Relaxed structures from a DFT study of Si on Mo's site in free-standing monolayer MoSi2N4

They can include metastable forms and reference structures, such as a clean host or a free molecule. Learned potentials proposed many of the starting structures, and made any amorphous part.

A slab (Mo35N144Si73), relaxed in rev-vdW-DF2:
252
Lattice="17.4158 0 0 -8.7079 15.0825 0 0 0 23" pbc="T T F"
N 1.448 0.836 8.034
N 4.354 0.838 8.012
N 7.257 0.838 8.01
N 10.159 0.838 8.01
N 13.062 0.838 8.012
N 15.968 0.836 8.034
N 0 3.334 8.048
N 2.903 3.351 8.012
N 5.805 3.352 8.01
N 8.708 3.352 8.011
N 11.61 3.352 8.01
N 14.513 3.351 8.012
N -1.45 5.861 8.012
N 1.45 5.861 8.012
N 4.354 5.866 8.01
N 7.256 5.866 8.011
N 10.159 5.866 8.011
N 13.062 5.866 8.01
N -2.903 8.379 8.01
N 0 8.378 8.011
N 2.903 8.379 8.01
N 5.805 8.379 8.01
N 8.708 8.379 8.01
N 11.611 8.379 8.01
N -4.357 10.896 8.012
N -1.452 10.893 8.011
N 1.452 10.893 8.011
N 4.357 10.896 8.012
N 7.257 10.893 8.012
N 10.159 10.893 8.012
N -5.82 13.415 8.048
N -2.907 13.408 8.012
N 0 13.407 8.01
N 2.907 13.408 8.012
N 5.82 13.415 8.049
N 8.708 13.411 8.034
Si 2.899 1.674 8.511
Si 5.805 1.676 8.51
Si 8.708 1.675 8.51
Si 11.611 1.676 8.51
Si 14.516 1.674 8.511
Si -1.452 4.185 8.518
Si 1.452 4.185 8.518
Si 4.354 4.189 8.51
Si 7.256 4.19 8.511
Si 10.159 4.19 8.511
Si 13.062 4.189 8.51
Si -2.902 6.702 8.51
Si 0 6.701 8.511
Si 2.902 6.702 8.51
Si 5.805 6.704 8.511
Si 8.708 6.704 8.511
Si 11.611 6.704 8.51
Si -4.355 9.218 8.51
Si -1.451 9.217 8.511
Si 1.451 9.217 8.511
Si 4.355 9.218 8.51
Si 7.257 9.217 8.51
Si 10.159 9.217 8.51
Si -5.81 11.733 8.518
Si -2.905 11.732 8.511
Si 0 11.731 8.511
Si 2.905 11.732 8.511
Si 5.81 11.733 8.518
Si 8.708 11.735 8.511
Si -4.358 14.248 8.518
Si -1.453 14.245 8.51
Si 1.453 14.245 8.51
Si 4.358 14.247 8.518
Si 0 1.661 8.574
Si -7.27 14.252 8.574
Si 7.27 14.252 8.574
N 0 1.589 10.322
N 2.908 1.679 10.255
N 5.809 1.676 10.254
N 8.708 1.676 10.255
N 11.607 1.676 10.254
N 14.508 1.679 10.255
N -1.452 4.19 10.261
N 1.452 4.19 10.261
N 4.356 4.193 10.254
N 7.257 4.19 10.255
N 10.159 4.19 10.255
N 13.06 4.192 10.254
N -2.902 6.705 10.254
N 0 6.706 10.255
N 2.902 6.705 10.254
N 5.805 6.704 10.254
N 8.708 6.703 10.255
N 11.611 6.704 10.254
N -4.353 9.217 10.254
N -1.451 9.217 10.255
N 1.451 9.217 10.255
N 4.353 9.217 10.254
N 7.255 9.214 10.254
N 10.161 9.214 10.254
N -5.805 11.73 10.261
N -2.9 11.73 10.255
N 0 11.731 10.255
N 2.9 11.73 10.255
N 5.805 11.73 10.261
N 8.708 11.725 10.255
N -4.353 14.245 10.261
N -1.451 14.244 10.254
N 1.451 14.244 10.254
N 4.353 14.245 10.261
N -7.331 14.288 10.322
N 7.33 14.287 10.322
Si 0 0 11.5
Mo 2.912 0.007 11.5
Mo 5.809 0.002 11.5
Mo 8.708 -0.001 11.5
Mo 11.607 0.002 11.5
Mo 14.504 0.006 11.5
Mo 1.462 2.518 11.5
Mo 4.357 2.515 11.5
Mo 7.258 2.514 11.5
Mo 10.157 2.514 11.5
Mo 13.059 2.515 11.5
Mo 15.955 2.519 11.5
Mo 0 5.029 11.5
Mo 2.906 5.03 11.5
Mo 5.806 5.029 11.5
Mo 8.708 5.028 11.5
Mo 11.61 5.029 11.5
Mo 14.51 5.03 11.5
Mo -4.353 7.542 11.5
Mo -1.451 7.543 11.5
Mo 1.451 7.543 11.5
Mo 4.353 7.542 11.5
Mo 7.255 7.54 11.5
Mo 10.16 7.54 11.5
Mo -2.901 10.055 11.5
Mo 0 10.055 11.5
Mo 2.901 10.055 11.5
Mo 5.805 10.051 11.5
Mo 8.708 10.052 11.5
Mo 11.61 10.051 11.5
Mo -4.352 12.568 11.5
Mo -1.451 12.568 11.5
Mo 1.451 12.568 11.5
Mo 4.352 12.568 11.5
Mo 7.257 12.558 11.5
Mo 10.159 12.558 11.5
N 0 1.59 12.679
N 2.908 1.679 12.745
N 5.809 1.676 12.746
N 8.708 1.676 12.745
N 11.607 1.676 12.746
N 14.508 1.679 12.745
N -1.452 4.19 12.739
N 1.452 4.19 12.739
N 4.356 4.193 12.746
N 7.257 4.19 12.745
N 10.159 4.19 12.745
N 13.06 4.192 12.746
N -2.902 6.705 12.746
N 0 6.706 12.745
N 2.902 6.705 12.746
N 5.805 6.704 12.745
N 8.708 6.703 12.745
N 11.611 6.704 12.745
N -4.353 9.217 12.746
N -1.451 9.217 12.745
N 1.451 9.217 12.745
N 4.353 9.217 12.746
N 7.255 9.214 12.746
N 10.161 9.214 12.746
N -5.805 11.73 12.739
N -2.9 11.73 12.745
N 0 11.731 12.745
N 2.9 11.73 12.745
N 5.805 11.73 12.739
N 8.708 11.725 12.745
N -4.353 14.245 12.739
N -1.451 14.244 12.746
N 1.451 14.244 12.746
N 4.353 14.245 12.739
N -7.331 14.288 12.678
N 7.33 14.287 12.678
Si 0 1.661 14.426
Si -7.27 14.252 14.426
Si 7.27 14.252 14.426
Si 2.899 1.674 14.489
Si 5.805 1.676 14.49
Si 8.708 1.675 14.489
Si 11.611 1.676 14.49
Si 14.517 1.674 14.489
Si -1.452 4.185 14.482
Si 1.452 4.185 14.482
Si 4.354 4.189 14.49
Si 7.256 4.19 14.489
Si 10.159 4.19 14.489
Si 13.062 4.189 14.49
Si -2.902 6.702 14.49
Si 0 6.701 14.489
Si 2.902 6.702 14.49
Si 5.805 6.704 14.49
Si 8.708 6.704 14.489
Si 11.611 6.704 14.49
Si -4.355 9.218 14.49
Si -1.451 9.217 14.489
Si 1.451 9.217 14.489
Si 4.355 9.218 14.49
Si 7.257 9.218 14.49
Si 10.159 9.218 14.49
Si -5.81 11.733 14.482
Si -2.905 11.732 14.489
Si 0 11.731 14.489
Si 2.905 11.732 14.489
Si 5.81 11.733 14.482
Si 8.708 11.735 14.489
Si -4.358 14.248 14.482
Si -1.453 14.245 14.49
Si 1.453 14.245 14.49
Si 4.358 14.248 14.482
N 1.448 0.836 14.966
N 4.354 0.838 14.988
N 7.257 0.838 14.99
N 10.159 0.838 14.99
N 13.062 0.838 14.988
N 15.968 0.836 14.966
N 0 3.335 14.951
N 2.903 3.352 14.988
N 5.806 3.352 14.99
N 8.708 3.352 14.989
N 11.61 3.352 14.99
N 14.513 3.351 14.988
N -1.45 5.861 14.988
N 1.45 5.861 14.988
N 4.354 5.866 14.99
N 7.256 5.866 14.989
N 10.159 5.866 14.989
N 13.062 5.866 14.99
N -2.903 8.379 14.99
N 0 8.378 14.989
N 2.903 8.379 14.99
N 5.805 8.379 14.99
N 8.708 8.379 14.99
N 11.611 8.379 14.99
N -4.357 10.896 14.988
N -1.452 10.894 14.989
N 1.452 10.894 14.989
N 4.357 10.896 14.988
N 7.257 10.893 14.988
N 10.159 10.893 14.988
N -5.82 13.415 14.951
N -2.907 13.408 14.988
N 0 13.407 14.99
N 2.907 13.408 14.988
N 5.82 13.415 14.951
N 8.708 13.411 14.966
